Computed values

Crystal; Space group; System; Functional; Substitution energy [eV]
TiPt4Se10; P-3m1; Bi_Pt (site 1 of 2), 1 in every 12 substituted; r²SCAN+D3(BJ); 1.30